Simulation summary

crystal & symmetry & case & method & remark & result \\
\hline
θ-Al₂O₃ & C2/m, monoclinic & Mg substituting for Al neighboring F substituting for O, charge -1, spin 1/2, on the O site with 3 Al at a mean 1.83 Å and the Al site with 6 O at a mean 1.93 Å, about C1 symmetry, nucleus: O with 4 Al at 1.80 to 1.98 Å, 1.8 Å from the atom with the most spin & r2SCAN on HSE06 geometries & this charge is never the stable one & quadrupole coupling eQVzz/h of ¹⁷O -0.43 MHz; net spin on the atom (in its Voronoi cell) 0.045 electrons \\
one excess Ti atom in organosilicate low-k dielectric (SiCOH) with 1/4 of bridges as CH₂ & - & q = 0, mean over supercells & DD-PBE0 on r2SCAN geometries & not checked against measurements; the glass is a bond-switching model; an electronic state is unsure; a lower path may be missing & barrier to migrate 10 Å from its lowest site 2.75 eV \\
MoO₂Cl₂* → MoOCl₂* + O* on Mo(321) already carrying 7.2 × 10¹⁴ CO/cm² & - & in-plane cell area 1.11 nm² & RPBE//rev-vdW-DF2 & the layer rearranges into a higher form than its reference, and a lower one may exist; it may split as it lands & activation barrier from the adsorbed reactant 0.41 eV \\
Te-substituted In₂O₃ (Ia-3, 3.12% of In atoms replaced, dopant density 9.5×10²⁰ cm⁻³) & - & dopants: neutral and periodic, site neighbors: 6 O, lattice: undoped r2SCAN, site symmetry: 3, SOC: off & HSE06 on r2SCAN geometries & this method missed its lab check; another form is close in energy, and other methods may prefer it & Fermi level above the valence band edge 3.838 eV; rise of the absorption edge 1.264 eV; optical effective mass of the electrons 0.404 m_e; unscreened plasma energy 1.81 eV \\
AlTi & P4/mmm, tetragonal & CuAu-type (L1_0), uniaxial-stress compression along [110] & r2SCAN & past the first instability in r2SCAN & transverse strain (perpendicular to the load and to [001], at 26% compressive strain) 3.8 %; transverse strain (perpendicular to the load and to [001], at 28% compressive strain) 4.5 %; transverse strain (perpendicular to the load and to [001], at 30% compressive strain) 4.6 % \\
O-site vacancy in 1:1 In:Ga amorphous oxide (cation atomic ratio) & - & 180-atom model no. 7 & HISS + transition-state theory with r2SCAN prefactors & a learned potential made the glass; not checked against measurements; corrected for the glass's own relaxation & log10 of the defect's diffusivity in cm²/s (charge +2, at 100 °C) -24.5; log10 of the defect's diffusivity in cm²/s (charge +2, at 200 °C) -20.0; log10 of the defect's diffusivity in cm²/s (charge +2, at 300 °C) -17.0; log10 of the defect's diffusivity in cm²/s (charge +2, at 400 °C) -15.0 \\
coherently strained Al₀.₂₅Ga₀.₇₅N on GaN(0001) & - & Al atom (bonded to 3 N at 1.85 Å; 2.1 Å from the defect's centre; 1.4 Å into the Al0.25Ga0.75N from the interface at the Ga face (0001) of GaN) at an N vacancy (charge +1; 3.5 Å into the Al0.25Ga0.75N from the interface at the Ga face (0001) of GaN) in a stack & PBEsol ΔSCF on HSE06 geometries & atoms' shifts narrowly missed their lab check; one small model of the interface; the alloy is an ordered stand-in; the frozen core made Al's shifts 12% off in test molecules & core-level Al 2p binding-energy shift (relative to the mean line inside the Al0.25Ga0.75N without the defect) 0.81 eV; initial-state part of the Al 2p shift (relative to the mean line inside the Al0.25Ga0.75N without the defect) 1.15 eV; final-state (screening) part of the Al 2p shift (relative to the mean line inside the Al0.25Ga0.75N without the defect) -0.34 eV \\
clean (-111) face of m-HfO₂ & - & reaction SiH3* → SiH2* + H* (further dissociation; following SiH3(NiPr2) → SiH3* + NiPr2*; the grafted Si is bonded to one O of the surface), in-plane supercell area of 1.31 nm² & r2SCAN+rVV10 & - & highest occupied level of the slab (before the step, relative to vacuum) -4.69 eV; lowest unoccupied level of the slab (before the step, relative to vacuum) -1.98 eV; change in the cell's outward dipole (at the transition state, from the surface before the step) -0.08 e Å \\
formation of Al(SiHCl₂)(CH₃)₂ from Al(CH₃)₂Cl and SiHCl via gas-phase insertion & - & - & collision theory for hard spheres 5 Å across & not checked against measurements; no saddle was found, and the real rate may be far lower; may be far slower at low pressure & log10 of an upper bound on the rate constant in cm³ molecule⁻¹ s⁻¹ (100 °C, high-pressure limit) -9.4; log10 of an upper bound on the rate constant in cm³ molecule⁻¹ s⁻¹ (200 °C, high-pressure limit) -9.4; log10 of an upper bound on the rate constant in cm³ molecule⁻¹ s⁻¹ (300 °C, high-pressure limit) -9.4; log10 of an upper bound on the rate constant in cm³ molecule⁻¹ s⁻¹ (400 °C, high-pressure limit) -9.3 \\
the product complex of the gas-phase protolysis Mo(CH2CHCH2)Cp(CO)2 + H2O2 → Mo(OOH)Cp(CO)2 + CH3CHCH2 & - & singlet & ωB97X-D3(BJ) & - & H-C distance (bond that the reaction forms) 1.10 Å; H-C Mayer bond order (bond that the reaction forms) 0.96 \\
an intermediate of the gas-phase ligand exchange Cu(dmap)2 + SiH3N(CH3)2 → Cu(N(CH3)2)(dmap) + SiH3OCH(CH2N(CH3)2)(CH3) & - & doublet, with both the old and the new bonds; dmap: 1-dimethylamino-2-propoxide & ωB97X-D3(BJ) & - & entropy at 298 K and 1 bar relative to the separated reactants -208.0 J/(mol K); total Hirshfeld charge on the first reactant's atoms 0.15 e; net spin population on the first reactant's atoms 0.92 \\
amorphous In-Ga-Zn oxide (In:Ga:Zn = 2:3:1) & - & nearest metal to an H on metal at an O vacancy holding two H (charge +2) & r2SCAN ΔSCF & not checked against measurements; a learned potential made the glass; without the cell's charged background, about 0.2 eV higher per unit of positive charge; some sites include a lasting rearrangement of the glass & core-level Ga 2p binding-energy shift (relative to its element's mean in the defect-free film, mean over 8 sites where that is Ga) 0.20 eV; core-level Ga 2p binding-energy shift (relative to its element's mean in the defect-free film, lowest of 8 sites where that is Ga) -0.15 eV; core-level Ga 2p binding-energy shift (relative to its element's mean in the defect-free film, highest of 8 sites where that is Ga) 0.56 eV \\
CH₃O on Ir(111) with 1.9 hfac nm⁻² preadsorbed & - & 1.61 nm² cell, hfac: hexafluoroacetylacetonate & rev-vdW-DF2 & this method missed its lab check on clean surfaces & formation energy (against CH4(g), H2O(g) and H2(g)) 1.06 eV \\
rutile GeO₂ & P4₂/mnm, tetragonal & Ru substituting for Ge, charge +1, spin 3/2, about D2h symmetry, nucleus: Ru with 6 O at 1.91 to 1.94 Å, part of the defect and with the most spin & DD-PBE0 on HSE06 geometries & - & net spin on the atom (in its Voronoi cell) 2.102 electrons \\
zinc-blende CdTe & F-43m, cubic & Na substituting for Cd neighboring Cl substituting for Te, charge 0, C3v symmetry, local vibrational mode: the 2nd highest of 2, 2-fold degenerate & HSE06 at r2SCAN's lattice & the cell may be too small; may lie within the host's longitudinal optical band & harmonic wavenumber (64-site cell, one k-point) 162 cm-1 \\
aqueous-phase peroxyacetic acid oxidation of the Si-H bond in a SiH(GeH₃)(OH)-H cluster representing SiGe & - & 3 extra explicit H2O, [etchant] = 1 M, multistep oxidation pathway & LC-ωPBE-D3(BJ)/SMD//B3LYP-D4 & this method missed its lab check; in ωB97M-V/SMD it lies below a neighboring minimum, so is no barrier from that side & Gibbs energy of the first transition state relative to the separated reactants (Si-O forms and 2 H transfers, 25 °C) 64.3 kJ/mol; Gibbs energy of the second transition state relative to the separated reactants (2 H transfers, 25 °C) 64.1 kJ/mol \\
adsorbate-free Ti(0001) surface & - & ordered monolayer of the phosphonic acid C4H11O3P (R-PO(OH)2 → RPO3H* + ½ H2, R = butyl), grafting density 3.37 molecules/nm², 1 per simulation cell & r2SCAN+rVV10 on rev-vdW-DF2 geometries & this kind of calculation missed its lab check; r2SCAN+rVV10's magnetism here may be an artefact; such changes were mostly too negative; a packing that reacted further is lower, so the layer may not last; without spin, though the layer may be magnetic & change in work function on coating -2.14 eV \\
WF₆/Ge(111):H, with each top-layer Ge bonded to a single H & - & molecular adsorption, coverage 0.80 nm⁻² & RPBE-D3//r2SCAN+rVV10 & not checked against measurements; the gap nearly closes, so it's sensitive to the cell and method & adsorption energy (negative if bound) -0.31 eV \\
thermal ALD of tungsten on W(110) with WBr₅ as the precursor, followed by O₂ and then H₂ & - & doses: 10 Pa for 2 s then 100 Pa for 10 s then 100 Pa for 10 s, with 5 s purges & a mean-field microkinetic model on optB88-vdW//rev-vdW-DF2 (worse than guessing on published processes) & this model missed its lab check; saturation is unsure, as dense layers rebuild the surface; no growth of W, with solid W17O47 favoured; that may be false, as this functional puts deposition too far uphill; the outcome rests on a by-product's vapour pressure, which is very unsure & net W growth per cycle (200 °C) 0.00 atoms/nm² \\
amorphous indium gallium zinc oxide with an atomic ratio of In:Ga:Zn = 10:1:1 & - & In atom (bonded to 6 O; 3.89 Å from the defect) at interstitial H (charge -1; as H on metal; nearest metals In at 1.9 Å, In at 2.0 Å, Zn at 2.5 Å, In at 3.0 Å and In at 3.6 Å) & LAK on r2SCAN geometries & such values missed their lab check, which had only other elements; a learned potential made the glass; usually not the lowest form at this charge; the sign means little, as η is near 1 & quadrupole coupling C_Q of ¹¹⁵In -168 MHz \\
wurtzite GaN & P63mc & Mn on Ga's site next to interstitial Li, charge +1, spin 2, about C1 symmetry, nucleus: Ga with 4 N at 1.93 to 1.99 Å, 3.06 Å from the atom with the most spin & r2SCAN on HSE06 geometries & the isotropic part lacks core polarization; in a test radical the isotropic part was over 25% off the all-electron value & isotropic ⁶⁹Ga hyperfine coupling a 18.0 MHz; axial ⁶⁹Ga hyperfine coupling b (A∥ = a + 2b) 1.09 MHz \\
3-atom Sb cluster on the bare, p(2×2)-reconstructed Si(100) surface with buckled dimers & - & lowest-energy non-flat-lying structure & r2SCAN+rVV10 & - & shortest Sb-Sb distance within the cluster 2.82 Å; shortest distance to a surface Si atom 2.67 Å; net Hirshfeld spin moment on the cluster 0.8 μB; adhesion energy against the free cluster frozen in this shape (positive if bound) 5.53 eV \\
reactant complex of the gas-phase ligand exchange Ru(CH2CHCH2)2(cod) + Al(CH3)3 → Ru(CH2CHCH2)(CH3)(cod) + Al(CH2CHCH2)(CH3)2 & - & singlet; cod: 1,5-cyclooctadiene & PW6B95-D3(BJ)//ωB97X-D3(BJ) & not checked against measurements & enthalpy at 298 K relative to the separated reactants -35.0 kJ/mol \\
LaAlO₃ glass & - & reaction La-O + HCl → La-Cl + H-O of one molecule with one La-O bond, typical-bond average, N = 3 & r2SCAN on r2SCAN+rVV10 geometries & the same calculation in r2SCAN+rVV10 missed its lab check on reaction energies; a learned potential made the glass; the search is unsure in glasses with a metal; at some sites the attacked bond doesn't fully break; at some sites it includes a lasting rearrangement of the glass & reaction energy (from the free gas and the empty glass, negative if favourable) 0.30 eV \\
SiTi & Pnma, orthorhombic & suspended (100)-oriented film, 2.93 nm in thickness,, 36-atomic-layer slab, Ti-terminated on both sides, unrelaxed spacing of 0.86 Å to the subsurface Si layer & RPBE on rescaled r2SCAN geometries & not checked against measurements & excess energy over the bulk crystal (0 K) 0.137 eV/atom; excess energy per nominal surface area (0 K) 2.14 J/m² \\
atomic C on the Al-terminated Al3Ti(110) surface & - & 1.4 C atoms/nm², most stable site & RPBE on rescaled rev-vdW-DF2 geometries & the same calculation in rev-vdW-DF2 missed its lab check on pure metals & adsorption energy (C taken from gaseous CH4 minus 2 H2, negative if exothermic) 2.54 eV \\
migration of the complex of substitutional Cu and a vacancy on Al sites along the Σ3 (111) symmetric tilt grain boundary about [1-10] in CsCl-structured RhAl & - & - & PBEsol & not checked against measurements & segregation energy from the same defect in bulk RhAl (negative if bound) -0.92 eV \\
TaSi2 & P6222 & dissolved Sb, rich limits set by the pure elements or spontaneous vacancies, ignoring other compounds & optB86b-vdW on r2SCAN geometries & the same calculation in r2SCAN missed its lab check & equilibrium activation energy of diffusion by Si vacancies, from its most stable site (Ta-rich) 1.76 eV; equilibrium activation energy of diffusion by Si vacancies, from its most stable site (Si-rich) 2.44 eV \\
BiSbTe₃ & P2/m, monoclinic & C substituting for Te, ordered alloy, 1a site coordinated by 4 Sb and 2 Bi at an average distance of 3.21 Å & r2SCAN+rVV10 & - & distance from the C atom to its nearest neighbour, Sb (charge -2) 2.23 Å; displacement of the C atom from the lattice site (charge -2) 0.81 Å \\
product complex (PC) for the ligand exchange Rh(CH₂CHCH₂)(CO)₂(g) + SiCl(CH₃)₃(g) → RhCl(CO)₂(g) + Si(CH₂CHCH₂)(CH₃)₃(g) & - & spin singlet & r2SCAN-D4//ωB97X-D3(BJ) & not checked against measurements & enthalpy at 298 K relative to the separated reactants 14.4 kJ/mol \\
second intermediate in the aqueous oxidation of the Si-Si bond of SiH2(OH)-SiH3 (a cluster model of silicon) by H2O2 with F⁻ & - & 3 further explicit waters, etchant at 1 mol/L, its parts already together, multistep oxidation; at this point: adduct & ωB97M-V/SMD//B3LYP-D4 & - & Si-Si Wiberg bond order (bond to the leaving group) 0.96; intrinsic atomic orbital charge on the central Si 0.84 e; intrinsic atomic orbital charge on the leaving Si 0.32 e \\
rutile O₂Sn & - & N substituting for O, net spin moment: 1 μB for charge +4, 2 μB for charge +3, metastable defect configuration for charge +3 & r2SCAN & it has rearranged away from the named sites; the same atoms are lower as another defect; one charge is never the lowest (negative U); from an extrapolated curve; such values missed their lab check & relaxation energy (charge +3, from the geometry of charge +4) 0.41 eV; Huang Rhys factor (charge +3, from the geometry of charge +4) 13 \\